First-principles data

Ti2Ta2O in No. 12 / DFT (r2SCAN) / net moment 0.00 μB/atom